Relaxed structures from a DFT study of these cases:
- N on O's site with added H near the interface of amorphous Al2O3 on amorphous InGaZnO4
- N on O's site near the interface of amorphous Al2O3 on amorphous InGaZnO4

They can include metastable forms and reference structures, such as a clean host or a free molecule. Learned potentials proposed many of the starting structures, and made any amorphous part.

A periodic cell (Al52Ga20HIn20NO157Zn20, charge +2), relaxed in r2SCAN:
271
Lattice="11 0 0 0 11 0 0 0 25.6374" pbc="T T T"
Ga 8.284 3.678 0.226
O 0.273 9.875 0.235
O 7.523 9.466 0.3
In 2.499 3.861 0.462
Zn 6.857 0.24 0.731
Zn 3.496 0.542 0.652
O 5.695 7.157 0.721
Ga 5.743 5.243 0.996
O 8.93 5.286 0.976
In 10.912 6.112 1.05
In 3.551 7.493 1.08
O 1.386 7.679 1.146
In 9.395 9.102 1.051
O 5.84 3.163 1.193
O 3.853 5.259 1.443
O 8.943 2.609 1.598
Zn 10.866 2.794 1.583
O 3.358 9.816 1.591
O 0.319 0.892 1.701
O 3.038 2.186 1.656
Zn 1.467 9.631 1.829
O 0.708 4.419 2.148
O 5.906 0.319 2.52
O 9.654 7.503 2.458
Ga 5.865 2.17 2.69
O 8.797 10.449 2.687
O 6.386 5.427 2.819
Zn 8.45 5.798 2.792
O 4.209 7.653 3.091
Ga 10.393 0.226 3.15
Zn 4.326 4.743 3.294
Ga 2.856 2.051 3.461
Zn 8.855 2.818 3.488
In 4.306 9.902 3.458
O 0.482 9.67 3.55
O 0.98 6.587 3.766
O 4.599 2.849 3.909
Ga 10.713 7.937 3.92
Ga 0.558 4.763 3.991
In 6.105 7.221 3.966
O 7.127 2.215 4.066
O 9.521 4.585 4.084
O 2.934 0.38 4.165
O 10.118 1.556 4.344
O 1.682 3.152 4.32
Zn 2.702 7.168 4.344
In 7.443 10.907 4.404
O 5.992 9.263 4.577
O 7.967 6.858 4.84
O 3.444 5.406 4.856
Zn 1.686 10.175 5.111
O 3.12 8.852 5.2
H 4.391 6.105 5.503
Ga 5.819 2.446 5.61
Zn 0.017 2.563 5.697
O 10.555 7.942 5.71
In 8.435 5.031 5.844
O 8.891 10.218 5.782
O 0.534 4.705 5.928
O 5.226 6.667 5.897
O 6.355 0.733 6.039
In 2.606 3.95 6.168
O 6.74 3.939 6.416
In 8.657 8.249 6.54
In 4.745 8.686 6.55
O 4.169 2.474 6.561
Zn 0.124 6.379 6.775
O 0.957 10.514 6.847
O 1.423 2.338 7.024
O 9.591 2.427 7.162
In 9.9 0.234 7.329
Zn 2.75 0.823 7.28
Zn 5.56 5.311 7.312
O 9.185 6.181 7.406
O 6.807 8.796 7.453
O 1.586 7.266 7.629
O 4.145 10.436 7.63
O 3.701 4.707 7.868
Ga 0.974 8.963 7.941
In 6.279 10.971 8.011
O 10.15 8.922 8.434
Ga 4.264 2.882 8.456
O 4.343 7.88 8.548
In 7.98 2.782 8.594
O 8.266 0.31 8.658
O 5.97 2.026 8.673
Zn 2.902 6.42 8.725
In 0.339 2.914 8.755
O 3.037 1.646 9.098
N 6.159 5.683 9.109
O 10.89 0.893 9.302
O 7.304 4.798 9.39
Zn 9.156 5.641 9.395
In 6.43 7.894 9.352
Ga 3.818 9.485 9.436
O 1.979 9.632 9.351
O 9.632 3.739 9.622
O 1.64 4.069 9.885
O 5.631 9.939 9.874
Zn 1.688 0.405 9.979
Ga 9.938 8.12 10.133
O 10.82 6.532 10.323
O 8.229 7.347 10.265
O 4.532 3.438 10.351
Ga 4.902 5.242 10.496
In 9.268 0.327 10.583
O 3.374 6.387 10.613
O 7.865 1.937 10.695
Zn 5.921 1.98 10.689
Ga 2.763 3.038 11.002
O 9.854 9.488 11.36
O 2.014 1.455 11.521
In 1.111 5.375 11.573
O 3.498 9.307 11.558
In 9.162 3.158 11.738
Zn 7.569 6.512 12.046
Ga 4.3 7.471 11.965
Zn 5.292 10.273 12.014
O 5.494 5.908 12.108
O 5.248 1.16 12.238
O 5.937 8.421 12.181
O 0.019 3.654 12.302
O 2.808 4.248 12.399
O 10.03 1.083 12.466
O 8.156 4.762 12.499
Ga 0.847 1.315 12.897
Ga 9.851 9 13.174
Ga 2.356 9.159 13.152
O 8.365 7.85 13.335
O 0.594 8.316 13.345
O 3.224 7.421 13.416
Zn 4.292 4.768 13.453
O 0.566 5.656 13.62
Ga 5.99 1.927 13.715
O 1.556 10.791 13.705
O 7.841 2.228 13.781
O 5.863 3.759 13.928
Ga 6.732 8.538 13.903
Al 0.058 4.036 14.114
Al 7.701 4.118 14.084
O 6.417 10.316 14.117
O 0.76 2.383 14.35
Al 0.666 7.053 14.607
O 9.582 10.04 14.66
In 9.311 1.127 14.835
O 9.406 3.888 14.869
O 3.142 9.31 14.988
O 7.409 5.628 15.062
O 4.115 5.74 15.259
Al 3.638 7.58 15.269
O 5.71 7.668 15.275
O 5.349 1.473 15.416
Al 1.939 10.504 15.461
O 10.242 7.317 15.603
O 3.062 3.423 15.738
O 1.99 6.828 15.7
Al 6.233 10.97 15.732
Al 5.784 5.794 15.853
O 0.692 4.29 15.973
Al 2.452 5.089 16.03
Al 8.681 6.538 15.972
Al 1.388 2.531 16.056
Al 9.861 9.042 16.183
O 7.865 0.368 16.29
O 2.234 1.007 16.253
O 8.179 8.27 16.328
O 0.562 9.698 16.295
Al 4.592 2.808 16.379
O 10.497 1.925 16.529
Al 9.76 3.622 16.684
O 5.711 4.17 16.741
O 5.559 9.784 16.828
Al 6.531 8.251 16.965
O 8.922 5.228 17.186
O 8.04 2.898 17.262
O 3.929 7.713 17.267
O 6.598 6.425 17.417
Al 7.241 4.434 17.607
O 2.788 10.238 17.745
Al 7.887 1.242 17.816
O 2.507 5.244 17.805
O 4.277 2.002 17.906
Al 4.209 9.339 17.856
O 1.541 2.614 18.014
Al 1.061 9.646 17.998
Al 2.646 1.089 18.106
Al 2.713 6.911 18.306
O 10.141 9.145 18.37
O 10.33 3.574 18.482
O 1.365 8.012 18.541
Al 10.876 1.827 18.603
Al 1.164 4.337 18.63
O 6.466 0.598 18.658
O 6.761 8.543 18.739
O 0.851 0.228 18.793
O 9.306 0.88 18.786
O 0.136 5.794 18.881
Al 9.461 5.104 19.192
Al 7.209 6.828 19.174
Al 10.7 7.489 19.23
O 7.456 4.806 19.333
O 8.953 6.893 19.332
Al 5.092 1.577 19.451
O 4.567 9.383 19.649
Al 9.475 10.319 19.587
Al 6.383 10.024 19.788
O 3.338 0.951 19.88
O 3.449 6.768 19.92
O 1.899 4.252 20.321
O 0.451 1.931 20.413
O 5.954 2.862 20.444
O 5.951 6.442 20.387
O 8.003 10.197 20.496
Al 0.969 0.21 20.674
Al 4.834 7.809 20.738
Al 6.15 4.672 20.781
O 2.096 9.79 20.85
O 5.569 0.404 20.891
O 9.755 4.739 20.919
Al 3.765 10.537 20.926
Al 2.946 5.503 21.044
O 0.107 7.521 20.968
O 10.461 10.326 21.015
Al 1.301 3.009 21.446
O 6.18 8.832 21.5
O 4.37 4.62 21.671
Al 1.671 8.184 21.744
Al 6.562 1.716 21.781
Al 0.034 5.814 21.776
O 3.603 8.2 22.022
O 1.797 6.284 22.133
Al 7.605 9.635 22.119
O 8.236 2.334 22.204
O 7.192 4.856 22.296
Al 8.877 4.165 22.361
O 0.971 0.474 22.505
O 2.677 2.463 22.505
O 0.403 3.958 22.6
Al 10.61 10.215 22.815
O 3.87 10.934 22.759
Al 4.122 3.387 22.922
O 7.04 0.128 23.047
O 9.061 9.062 22.969
O 5.577 2.386 23.134
O 9.792 5.938 23.086
Al 2.448 0.842 23.278
O 0.781 8.859 23.262
Al 4.142 7.906 23.643
Al 6.586 5.752 23.695
O 5.033 6.443 23.721
Al 9.269 7.453 23.748
Al 5.359 10.826 23.734
Al 8.593 1.584 23.796
O 9.964 0.48 24.16
O 9.288 3.502 24.17
O 7.581 7.151 24.229
Al 0.07 3.896 24.286
O 5.351 9.124 24.278
O 4.04 3.472 24.708
O 2.825 8.025 24.786
O 2.115 0.516 24.943
Al 5.687 2.607 25.025
Al 1.038 8.384 24.992
O 6.659 4.56 25.066
O 7.466 1.919 25.153
O 1.015 5.099 25.171
O 10.266 7.657 25.21
Al 6.534 8.197 25.219
O 5.177 0.779 25.256
O 0.553 2.545 25.328
Al 0.397 0.702 25.459

A periodic cell (Al52Ga20HIn20NO157Zn20, charge +3, net moment 1 μB), relaxed in r2SCAN:
271
Lattice="11 0 0 0 11 0 0 0 25.6374" pbc="T T T"
Ga 8.293 3.677 0.224
O 0.279 9.873 0.248
O 7.53 9.466 0.306
In 2.514 3.868 0.458
Zn 6.863 0.24 0.722
Zn 3.497 0.545 0.659
O 5.703 7.167 0.721
Ga 5.761 5.263 0.983
O 8.932 5.287 0.983
In 10.917 6.111 1.043
In 3.567 7.506 1.085
In 9.4 9.093 1.055
O 5.853 3.176 1.196
O 1.397 7.675 1.156
O 3.868 5.268 1.443
O 8.966 2.608 1.594
Zn 10.889 2.802 1.575
O 3.371 9.829 1.626
O 0.346 0.899 1.706
O 3.054 2.196 1.667
Zn 1.478 9.621 1.835
O 0.719 4.432 2.16
O 5.941 0.326 2.542
O 9.669 7.498 2.48
Ga 5.9 2.179 2.687
O 8.822 10.445 2.692
O 6.394 5.446 2.83
Zn 8.457 5.804 2.792
Ga 10.419 0.223 3.143
O 4.226 7.656 3.105
Zn 4.391 4.74 3.263
Ga 2.88 2.064 3.47
Zn 8.893 2.818 3.48
In 4.328 9.912 3.491
O 0.501 9.667 3.569
O 1.002 6.6 3.819
O 4.629 2.868 3.915
Ga 10.714 7.943 3.947
Ga 0.569 4.777 3.999
In 6.109 7.219 4.026
O 7.158 2.252 4.063
O 9.552 4.589 4.09
O 2.963 0.406 4.206
O 1.727 3.19 4.338
Zn 2.716 7.223 4.33
O 10.142 1.542 4.354
In 7.452 10.909 4.377
O 6.015 9.269 4.611
O 3.489 5.412 4.864
O 7.986 6.859 4.881
Zn 1.711 10.177 5.115
O 3.152 8.866 5.237
H 4.226 5.933 5.407
Ga 5.838 2.485 5.59
Zn 0.071 2.553 5.671
O 10.546 7.948 5.742
In 8.47 5.021 5.844
O 8.86 10.199 5.79
O 5.247 6.711 5.942
O 6.354 0.763 6
O 0.569 4.719 5.953
In 2.612 3.958 6.211
O 6.774 3.947 6.433
O 4.189 2.508 6.57
In 8.636 8.239 6.579
In 4.783 8.65 6.61
Zn 0.156 6.4 6.782
O 0.959 10.513 6.847
O 1.446 2.331 7.031
O 9.637 2.431 7.137
In 9.918 0.231 7.277
Zn 2.783 0.832 7.255
Zn 5.601 5.378 7.273
O 9.203 6.15 7.432
O 1.639 7.291 7.634
O 6.833 8.831 7.589
O 4.148 10.415 7.615
In 6.276 0.012 7.946
O 3.744 4.753 7.886
Ga 0.981 8.975 7.948
O 10.154 8.906 8.443
Ga 4.283 2.9 8.463
O 8.279 0.343 8.609
In 8.025 2.668 8.567
O 5.994 2.051 8.653
In 0.319 2.92 8.735
Zn 2.955 6.477 8.741
O 4.463 7.941 8.758
O 3.086 1.609 9.09
N 6.138 5.452 9.142
O 10.879 0.897 9.282
Zn 9.192 5.601 9.366
O 1.981 9.644 9.364
O 7.192 4.693 9.456
Ga 3.819 9.609 9.467
O 9.584 3.719 9.608
In 6.436 8.222 9.626
O 1.636 4.028 9.88
O 5.592 10.219 9.917
Zn 1.667 0.43 9.952
Ga 9.905 8.083 10.115
O 8.169 7.258 10.199
O 10.784 6.503 10.32
O 4.524 3.408 10.353
In 9.285 0.308 10.566
Ga 4.816 5.205 10.592
O 3.31 6.373 10.641
Zn 5.907 1.858 10.651
O 7.861 1.881 10.692
Ga 2.765 2.996 11.005
O 9.769 9.446 11.337
O 2.006 1.426 11.521
In 1.112 5.35 11.559
O 3.489 9.347 11.595
In 9.138 3.101 11.763
Ga 4.262 7.501 11.937
Zn 7.561 6.46 12.047
O 5.955 8.446 11.999
O 5.475 5.949 12.127
Zn 5.204 10.337 12.16
O 5.174 1.239 12.261
O 10.994 3.65 12.283
O 2.834 4.244 12.368
O 10.033 1.054 12.465
O 8.146 4.732 12.478
Ga 0.849 1.295 12.91
Ga 9.833 8.992 13.164
Ga 2.33 9.159 13.178
O 8.332 7.845 13.277
O 0.572 8.304 13.324
O 3.23 7.43 13.412
Zn 4.245 4.78 13.504
O 0.58 5.645 13.6
Ga 5.955 2.004 13.709
O 7.819 2.233 13.75
O 1.537 10.782 13.733
Ga 6.705 8.505 13.84
O 5.861 3.821 13.947
O 6.303 10.271 14.045
Al 0.056 4.032 14.099
Al 7.708 4.13 14.084
O 0.799 2.406 14.326
Al 0.648 7.041 14.595
O 9.552 10.03 14.642
In 9.286 1.126 14.83
O 9.404 3.868 14.848
O 7.422 5.645 15.042
O 3.137 9.309 14.989
O 5.706 7.665 15.225
O 4.107 5.748 15.275
Al 3.631 7.58 15.276
O 5.321 1.482 15.387
Al 1.943 10.5 15.495
O 10.22 7.311 15.58
O 3.058 3.437 15.729
O 1.976 6.83 15.683
Al 6.179 10.96 15.677
Al 5.791 5.782 15.837
Al 1.384 2.534 16.047
O 0.677 4.291 15.966
Al 2.432 5.095 16.037
Al 8.663 6.541 15.998
O 7.813 0.36 16.235
O 2.24 1.019 16.248
Al 9.852 9.037 16.17
O 8.173 8.282 16.318
O 0.544 9.696 16.293
Al 4.577 2.809 16.383
O 10.495 1.917 16.492
Al 9.761 3.612 16.672
O 5.713 4.164 16.733
O 5.537 9.778 16.794
Al 6.525 8.26 16.949
O 8.036 2.872 17.236
O 8.912 5.207 17.175
O 3.926 7.709 17.257
O 6.604 6.436 17.386
Al 7.242 4.402 17.604
O 2.772 10.228 17.712
Al 7.867 1.213 17.784
O 2.496 5.245 17.805
O 4.271 2 17.904
Al 4.201 9.338 17.851
O 1.529 2.613 18.005
Al 1.043 9.635 18.001
Al 2.636 1.085 18.105
Al 2.716 6.907 18.311
O 10.141 9.134 18.372
O 10.315 3.558 18.473
O 1.361 8.002 18.536
O 6.454 0.582 18.645
Al 10.868 1.818 18.606
Al 1.157 4.331 18.634
O 9.299 0.855 18.745
O 6.75 8.545 18.722
O 0.852 0.225 18.787
O 0.124 5.782 18.875
Al 9.451 5.093 19.192
Al 7.2 6.827 19.157
Al 10.695 7.478 19.229
O 7.449 4.796 19.32
O 8.944 6.885 19.314
Al 5.089 1.569 19.45
O 4.557 9.378 19.64
Al 9.469 10.311 19.583
Al 6.377 10.018 19.786
O 3.332 0.939 19.872
O 3.447 6.762 19.921
O 1.897 4.246 20.32
O 0.446 1.927 20.41
O 5.952 2.855 20.441
O 5.948 6.437 20.373
O 7.998 10.196 20.491
Al 0.968 0.205 20.673
Al 4.831 7.803 20.735
Al 6.146 4.667 20.777
O 2.09 9.783 20.846
O 5.566 0.399 20.886
O 9.75 4.737 20.918
Al 3.761 10.529 20.926
Al 2.944 5.497 21.046
O 0.102 7.513 20.966
O 10.456 10.328 21.011
Al 1.3 3.002 21.446
O 6.179 8.827 21.487
O 4.371 4.617 21.671
Al 1.668 8.179 21.743
Al 6.564 1.71 21.779
Al 0.033 5.808 21.777
O 3.603 8.201 22.021
O 1.796 6.282 22.133
Al 7.603 9.632 22.116
O 8.237 2.333 22.206
O 7.19 4.855 22.29
Al 8.875 4.162 22.36
O 0.971 0.472 22.503
O 2.677 2.46 22.506
O 0.404 3.956 22.596
Al 10.609 10.213 22.813
O 3.87 10.931 22.758
Al 4.124 3.381 22.92
O 7.04 0.127 23.043
O 9.061 9.062 22.967
O 5.578 2.377 23.135
O 9.795 5.934 23.09
Al 2.448 0.839 23.278
O 0.779 8.856 23.263
Al 4.146 7.914 23.643
Al 6.589 5.757 23.688
O 5.037 6.45 23.725
Al 9.275 7.454 23.746
Al 5.36 10.834 23.734
Al 8.599 1.584 23.797
O 9.969 0.477 24.165
O 9.294 3.499 24.172
O 7.586 7.153 24.227
Al 0.076 3.893 24.283
O 5.358 9.131 24.276
O 4.05 3.474 24.707
O 2.834 8.041 24.795
O 2.121 0.509 24.945
Al 5.693 2.611 25.025
Al 1.045 8.388 24.994
O 6.668 4.565 25.062
O 7.471 1.92 25.156
O 1.021 5.095 25.173
O 10.271 7.657 25.215
Al 6.542 8.203 25.214
O 5.181 0.782 25.265
O 0.566 2.543 25.327
Al 0.404 0.699 25.46

A periodic cell (Al52Ga20HIn20NO157Zn20, charge +3, net moment 1 μB), relaxed in r2SCAN:
271
Lattice="11 0 0 0 11 0 0 0 25.6374" pbc="T T T"
Ga 8.281 3.657 0.244
O 7.551 9.453 0.279
O 0.258 9.901 0.275
In 2.514 3.867 0.449
Zn 3.541 0.5 0.639
Zn 6.856 0.214 0.657
O 5.692 7.155 0.692
O 8.956 5.273 0.94
Ga 5.736 5.257 0.961
In 10.921 6.12 1.066
In 3.528 7.481 1.092
O 1.365 7.688 1.142
In 9.393 9.065 1.095
O 5.878 3.167 1.181
O 3.866 5.258 1.417
O 3.116 2.184 1.62
O 8.982 2.612 1.615
O 3.322 9.785 1.553
Zn 10.89 2.853 1.675
O 0.356 0.941 1.763
Zn 1.455 9.614 1.865
O 0.822 4.466 2.168
O 5.755 0.259 2.326
O 9.661 7.447 2.511
Ga 5.778 2.067 2.598
O 8.794 10.418 2.701
O 6.353 5.427 2.816
Zn 8.445 5.69 2.753
O 4.229 7.674 3.064
Ga 10.376 0.242 3.151
Zn 4.421 4.704 3.271
Ga 2.817 1.963 3.39
In 4.322 9.872 3.398
Zn 8.738 2.756 3.505
O 0.459 9.694 3.568
O 1.148 6.732 3.825
O 4.582 2.765 3.903
Ga 1.178 4.857 3.945
Ga 10.772 7.927 3.938
O 7.032 1.985 4.002
In 6.092 7.232 3.967
O 2.981 0.338 4.141
O 9.199 4.511 4.112
O 1.572 2.904 4.296
O 9.948 1.463 4.421
O 3.048 5.099 4.539
O 6.028 9.304 4.54
In 7.522 10.856 4.464
Zn 2.967 7.11 4.562
O 7.838 6.929 5.044
Zn 1.696 10.181 5.084
O 3.139 8.922 5.228
Ga 5.679 2.218 5.476
Zn 10.945 2.618 5.602
O 4.885 6.802 5.669
O 10.537 7.936 5.728
O 0.547 4.642 5.785
In 8.397 5.096 5.868
O 8.88 10.181 5.899
O 6.369 0.652 6.12
In 2.571 3.776 6.142
O 6.58 3.864 6.167
In 4.792 8.738 6.506
O 4.134 2.354 6.588
Zn 0.17 6.318 6.627
In 8.643 8.223 6.613
O 0.983 10.481 6.861
O 1.368 2.265 7.048
Zn 5.146 5.552 7.002
H 6.606 3.743 7.132
O 9.624 2.378 7.21
Zn 2.697 0.764 7.336
In 9.951 0.187 7.36
O 9.29 6.126 7.413
O 6.767 8.777 7.534
O 1.568 7.192 7.605
O 4.133 10.42 7.696
O 3.603 4.653 7.819
Ga 0.96 8.884 7.882
In 6.295 10.899 8.092
Ga 4.309 2.885 8.423
N 6.433 5.689 8.42
O 10.14 8.931 8.427
O 4.295 7.777 8.576
O 8.293 0.294 8.741
O 6.019 2.022 8.68
In 8.1 2.534 8.695
In 0.298 2.894 8.746
O 7.307 4.758 8.82
Zn 2.835 6.363 8.768
O 3.072 1.667 9.194
Zn 9.208 5.602 9.343
O 1.953 9.553 9.328
O 10.88 0.88 9.372
In 6.319 7.689 9.374
Ga 3.795 9.432 9.381
O 9.586 3.707 9.679
O 1.609 3.996 9.92
O 5.586 9.846 9.916
Zn 1.63 0.271 10.031
Ga 9.885 8.117 10.096
O 4.579 3.516 10.241
O 8.199 7.284 10.207
O 10.759 6.533 10.305
In 9.292 0.311 10.688
Zn 5.922 2.107 10.727
O 2.959 6.392 10.733
O 7.862 1.901 10.813
Ga 2.758 2.82 10.821
Ga 4.271 5.096 11.118
O 5.565 6.367 11.285
O 9.833 9.449 11.379
O 1.957 1.357 11.548
In 1.107 5.438 11.51
O 3.445 9.36 11.572
In 9.149 3.185 11.81
Zn 5.284 10.358 11.925
Zn 7.609 6.585 12.004
Ga 4.327 7.674 11.976
O 5.24 1.214 12.246
O 10.964 3.825 12.301
O 3.114 4.136 12.256
O 7.999 4.776 12.427
O 5.905 8.601 12.387
O 10.046 1.127 12.573
Ga 0.877 1.284 12.999
Ga 9.867 8.943 13.188
Ga 2.367 9.185 13.209
O 0.624 8.297 13.317
O 3.297 7.445 13.441
O 8.346 7.849 13.352
O 0.906 5.634 13.643
Ga 6.022 1.902 13.748
O 7.85 2.307 13.842
O 5.8 3.766 13.817
O 1.543 10.784 13.818
Zn 3.933 4.227 13.98
Ga 6.775 8.663 14.008
Al 0.112 4.118 14.102
Al 7.655 4.179 14.064
O 6.573 10.464 14.228
O 1.006 2.568 14.255
Al 0.741 7.063 14.597
O 9.589 9.999 14.654
In 9.239 1.056 14.833
O 9.438 4.082 14.808
O 3.185 9.338 15.009
O 7.359 5.654 15.052
O 4.103 5.776 15.324
Al 3.68 7.615 15.297
O 5.724 7.718 15.325
O 5.389 1.531 15.479
O 10.261 7.306 15.518
Al 1.994 10.502 15.582
O 3.135 3.495 15.7
Al 6.273 0.033 15.85
O 2.005 6.914 15.765
Al 5.773 5.851 15.899
Al 8.704 6.522 15.907
Al 1.341 2.554 16.041
O 0.722 4.336 16.002
Al 2.422 5.173 16.095
Al 9.882 9.022 16.174
O 2.251 1.076 16.256
O 10.492 1.991 16.334
O 8.206 8.25 16.325
O 0.558 9.703 16.329
O 7.925 0.365 16.382
Al 4.626 2.831 16.463
Al 9.752 3.662 16.641
O 5.728 4.198 16.746
O 5.572 9.807 16.869
Al 6.561 8.271 17.002
O 8.052 2.929 17.229
O 8.924 5.259 17.165
O 3.95 7.732 17.299
O 6.598 6.442 17.451
Al 7.262 4.473 17.611
O 2.771 10.252 17.671
O 2.526 5.264 17.849
Al 7.918 1.299 17.869
Al 4.204 9.363 17.871
O 4.251 2.045 17.956
O 1.519 2.643 18.008
Al 1.038 9.654 18.042
Al 2.625 1.112 18.128
Al 2.734 6.94 18.344
O 10.159 9.162 18.415
O 10.318 3.579 18.458
Al 1.161 4.367 18.649
O 1.378 8.028 18.575
O 6.47 0.646 18.653
Al 10.903 1.875 18.716
O 0.881 0.266 18.805
O 9.351 0.924 18.805
O 6.802 8.569 18.759
O 0.128 5.81 18.861
Al 9.464 5.115 19.213
Al 7.226 6.849 19.202
O 7.487 4.81 19.338
Al 10.708 7.498 19.266
O 8.965 6.903 19.364
Al 5.091 1.591 19.487
O 4.565 9.394 19.646
Al 9.483 10.348 19.613
Al 6.386 10.038 19.808
O 3.324 0.942 19.886
O 3.466 6.783 19.946
O 1.892 4.277 20.337
O 5.98 2.866 20.449
O 5.965 6.447 20.394
O 0.474 1.956 20.454
O 8.007 10.256 20.504
Al 0.996 0.221 20.705
Al 6.161 4.673 20.79
Al 4.849 7.815 20.757
O 2.094 9.785 20.843
O 5.562 0.413 20.886
O 9.797 4.734 20.926
Al 3.762 10.53 20.942
O 0.125 7.515 20.994
O 10.474 10.356 21.032
Al 2.959 5.516 21.062
Al 1.324 3.037 21.486
O 6.202 8.85 21.473
O 4.383 4.619 21.652
Al 6.591 1.711 21.8
Al 0.06 5.816 21.815
Al 1.681 8.196 21.773
O 3.619 8.236 22.032
Al 7.619 9.654 22.124
O 8.267 2.341 22.204
O 1.824 6.299 22.161
O 7.212 4.865 22.288
Al 8.894 4.183 22.366
O 0.996 0.489 22.514
O 2.7 2.478 22.515
O 0.429 3.982 22.635
Al 10.622 10.242 22.841
O 3.865 10.944 22.756
Al 4.145 3.405 22.923
O 7.018 0.131 23.023
O 9.073 9.081 22.969
O 5.607 2.425 23.121
O 9.79 5.946 23.092
Al 2.462 0.863 23.304
O 0.787 8.882 23.28
Al 6.596 5.757 23.686
O 5.035 6.433 23.677
Al 4.139 7.896 23.657
Al 5.357 10.813 23.713
Al 8.662 1.652 23.812
Al 9.272 7.469 23.753
O 9.997 0.512 24.171
O 9.305 3.5 24.172
O 7.581 7.16 24.209
Al 0.077 3.911 24.321
O 5.353 9.12 24.27
O 4.06 3.49 24.7
O 2.817 8.012 24.788
O 2.115 0.54 24.963
Al 5.703 2.617 25.005
Al 1.033 8.404 25.014
O 7.488 1.921 25.145
O 6.673 4.564 25.053
O 5.179 0.797 25.199
O 1.02 5.123 25.181
O 10.259 7.673 25.221
Al 6.543 8.2 25.212
O 0.558 2.576 25.385
Al 0.411 0.729 25.513
